Task: estimate the PBEsol on r2SCAN geometries result for W on Ti's site at the coherent twin boundary through the cations on (111) in TiN (Fm-3m) (remark: not checked against measurements; the reference site may not be converged).
Answer: E_seg at the site nearest the fault plane, negative for binding -0.660 eV

Task: estimate the PBEsol on r2SCAN geometries result for one V atom replacing one Si atom at the (4,2)-type single Shockley SF on (0001) in hexagonal SiC (P6₃mc, No. 186) (6H polytype, Zhdanov numbers counted towards the Si face, charge +1) (remark: not checked against measurements).
Answer: dopant segregation energy at the site closest to the fault plane, taken from the side of the polar fault with the lower dopant energy, negative values meaning segregation is favored 0.011 eV and dopant segregation energy at the most favorable site near the fault, taken from the side of the polar fault with the lower dopant energy, negative values meaning segregation is favored -0.008 eV

Q: What does r2SCAN+rVV10 on rescaled rev-vdW-DF2 geometries give for the Ta_Si defect 3.1 Å beneath the Ni-terminated (100) surface of δ-Ni₂Si (axes b < a < c) (remark: the same calculation in rev-vdW-DF2 missed its lab check on pure metals; reference state: metastable, as a structure with a displaced host atom lies lower)?
A: The segregation energy E_seg with respect to the same type of site at a depth of 3.5 Å (negative if this site is favoured) is -0.05 eV.

Task: estimate the r2SCAN+rVV10 on rescaled rev-vdW-DF2 geometries result for substitutional Hf at the Co site 0.9 Å below the Co/Si-terminated CoSi(100) surface (remark: the same calculation in rev-vdW-DF2 missed its lab check on pure metals; the slab may have a lower magnetic state).
Answer: segregation energy E_seg with respect to the same type of site at a depth of 4.3 Å (negative if this site is favoured) -3.01 eV

Q: What does r2SCAN (VASP) give for K occupying an interstitial site at a (111) extrinsic fault in cubic Ge (Fd-3m, No. 227) (charge +1) (remark: not checked against measurements)?
A: The segregation energy at the most favorable site in or next to the fault (negative if bound) is -1.287 eV.

Task: estimate the DFT-r2SCAN result for V substituting for Ru at the I2 intrinsic stacking fault on (0001) in hexagonal Ru (P6₃/mmc, No. 194) (remark: not checked against measurements; the reference site may not be converged).
Answer: E_seg at the site nearest the fault plane, negative for binding -0.053 eV

Q: What does PBEsol on r2SCAN geometries give for Y_Cu at the (111) extrinsic stacking fault in cubic Cu (Fm-3m, No. 225) (remark: not checked against measurements)?
A: The E_seg at the site nearest the fault plane, negative for binding is -0.075 eV.

Task: estimate the DFT-r2SCAN result for Sn on B's site at the coherent twin boundary on (111) in BN (F-43m) (a rotation twin, charge +1) (remark: not checked against measurements).
Answer: dopant segregation energy at the site closest to the fault plane, taken from the side of the polar fault with the lower dopant energy, negative values meaning segregation is favored -0.195 eV and dopant segregation energy at the most favorable site near the fault, taken from the side of the polar fault with the lower dopant energy, negative values meaning segregation is favored -0.298 eV

Task: estimate the RPBE on r2SCAN geometries result for Cd on Zr's site at the I2 stacking fault on (0001) in Zr (P63/mmc) (remark: not checked against measurements).
Answer: E_seg at the site nearest the fault plane, negative for binding -0.130 eV and E_seg at the most stable site near the fault, negative for binding -0.142 eV

Task: estimate the RPBE on r2SCAN geometries result for silicon on a rhodium site at an antiphase domain boundary lying on (110) in cubic RhAl (Pm-3m, No. 221) (with a shift of 1/2[1-11], after sliding sideways from the ideal structure) (remark: not checked against measurements).
Answer: E_seg at the site nearest the fault plane, negative for binding -1.272 eV

Q: What does DFT-r2SCAN give for F on O's site at the inversion domain boundary of the type IDB* on (10-10) in ZnO (P63mc) (charge +1) (remark: not checked against measurements)?
A: The E_seg at the site nearest the fault plane, negative for binding is -0.152 eV.

Task: estimate the r2SCAN (VASP) result for the Pb-on-Si substitutional defect at the (0001)-plane I3 (T2) SF in hexagonal Si (P6₃/mmc, No. 194) (charge 0) (remark: not checked against measurements).
Answer: E_seg at the site nearest the fault plane, negative for binding 0.006 eV and change in fault energy per 1% of sites, estimated for a dilute random solid solution 1.4 mJ/m²

Task: estimate the DFT-r2SCAN result for copper on an aluminum site at an antiphase domain boundary lying on (112) in cubic NiAl (Pm-3m, No. 221) (with a shift of 1/2[11-1]) (remark: not checked against measurements).
Answer: E_seg at the site nearest the fault plane, negative for binding -0.431 eV

Q: What does PBEsol on r2SCAN geometries give for the Pt vacancy at the intrinsic stacking fault on (111) in cubic Pt (Fm-3m, No. 225) (remark: not checked against measurements)?
A: The E_seg at the site nearest the fault plane, negative for binding is 0.082 eV and the E_seg at the most stable site near the fault, negative for binding is -0.034 eV.

Q: What does PBEsol on r2SCAN geometries give for substitutional Cu on the Al site at a superlattice intrinsic stacking fault on the (111) plane in cubic Al₃Sc (Pm-3m, No. 221) (with a shift of 1/3[-1-12]) (remark: not checked against measurements)?
A: The E_seg at the site nearest the fault plane, negative for binding is -0.137 eV.

Q: What does HSE06 on r2SCAN geometries give for carbon on the nitrogen site at the (10-10) inversion domain boundary (IDB*) in hexagonal InN (P6₃mc, No. 186) (charge -1) (remark: not checked against measurements)?
A: The E_seg at the site nearest the fault plane, negative for binding is 0.158 eV and the E_seg at the most stable site near the fault, negative for binding is -0.040 eV.

Q: What does HSE06 on r2SCAN geometries give for gallium on the aluminum site at the (10-10) inversion domain boundary (IDB*) in hexagonal AlN (P6₃mc, No. 186) (charge 0) (remark: not checked against measurements)?
A: The E_seg at the site nearest the fault plane, negative for binding is 0.046 eV and the E_seg at the most stable site near the fault, negative for binding is -0.001 eV.

Q: What does PBEsol on r2SCAN geometries give for Ga on Mo's site at the coherent twin boundary on (112) in Mo (Im-3m) (remark: not checked against measurements)?
A: The E_seg at the site nearest the fault plane, negative for binding is 0.006 eV and the E_seg at the most stable site near the fault, negative for binding is -0.142 eV.

Q: What does r2SCAN (VASP) give for interstitial copper at a coherent (111) twin boundary in cubic GaAs (F-43m, No. 216) (a rotation twin, charge +1) (remark: not checked against measurements; uncertain by about 0.005 eV from the potential step across the fault)?
A: The minimum segregation energy over sites in the planar fault, for the side of the polar fault on which the defect has the lower energy, negative if bound to the fault is -0.050 eV.

Task: estimate the HSE06 on r2SCAN geometries result for Mn_Cd at the (111) intrinsic stacking fault in cubic CdTe (F-43m, No. 216) (charge 0) (remark: not checked against measurements).
Answer: E_seg at the site nearest the fault plane, negative for binding -0.003 eV

Q: What does RPBE on rescaled rev-vdW-DF2 geometries give for Si-terminated IrSi(011) with one Ir atom 0.6 Å below the surface replaced by Zn (axes b < a < c) (remark: the same calculation in rev-vdW-DF2 missed its lab check on pure metals; reference state: a whole plane shifted sideways, so it may depend on the slab's size)?
A: The segregation energy E_seg with respect to the same type of site at a depth of 3.5 Å (negative if this site is favoured) is -0.13 eV.

Task: estimate the RPBE on rescaled r2SCAN geometries (VASP) result for substitutional Ti solute on the Al site at a coherent (111) twin boundary in cubic Al (Fm-3m, No. 225) (remark: not checked against measurements; the reference site may not be converged).
Answer: E_seg at the site nearest the fault plane, negative for binding -0.008 eV

Q: What does RPBE on r2SCAN geometries give for the Al vacancy at the antiphase boundary on (112) in RuAl (Pm-3m) (with a shift of 1/2[11-1], after sliding sideways from the ideal structure) (remark: not checked against measurements)?
A: The E_seg at the site nearest the fault plane, negative for binding is -1.853 eV.

Task: estimate the PBEsol on r2SCAN geometries result for Os substituting for W at the unstable stacking fault for 1/2[1-11] slip on (110) in cubic W (Im-3m, No. 229) (remark: not checked against measurements).
Answer: E_seg at the site nearest the fault plane, negative for binding -0.656 eV